DFT results

Li3MgZn6Al2 (No. 160); PBEsol; average volume per atom: 15.8 Å³/atom
Ge2SSe3 (No. 5); PBEsol; aggregate shear-wave velocity V_S: 1.641 km/s; Debye temperature Θ_D from the average sound velocity: 182.7 K